First-principles data

According to r2SCAN meta-GGA, cadmium chromate in Cmcm (300 K) has a phonon thermal conductivity in the a direction inside one 100 nm grain of 3.8 W/mK, a lattice thermal conductivity along the b axis within a single 100 nm grain of 1.8 W/mK and a c-axis κ_ph within one 100 nm crystallite of 2.4 W/mK.
At the r2SCAN+rVV10 and r2SCAN level, Ba3As2P in P-62m shows a frequency of the most intense Raman mode of 218 cm^-1, a percentage contribution of the strongest mode to the total integrated Raman intensity of 32, a scattering efficiency of the strongest Raman line of 2400 ×10⁻⁹ per cm per sr, a Raman efficiency summed over all modes of 7400 ×10⁻⁹ per cm per sr and a directionally averaged high-frequency permittivity of 7.31.
At the r2SCAN meta-GGA level, GaMg2O6Sb in R3 shows a √⟨u_c²⟩ of O at 298 K of 0.071 angstrom and a 298 K rms displacement ⟨u_⊥c²⟩^(1/2) of oxygen atoms of 0.066 angstrom.
According to r2SCAN+U+rVV10, CrBr3 in R-3 (at 300 K) has a κ_ph of 4.0 W/mK, an isotopically pure lattice thermal conductivity of 4.1 W/mK, a lattice contribution to the thermal conductivity with 100 nm grains of 2.9 W/mK, a lattice heat diffusivity of 2.8 mm²/s, a volumetric heat capacity at constant volume of 1.47 MJ/(m³ K) and a heat-capacity-weighted relative anharmonic linewidth (% of phonon frequency) of 0.90.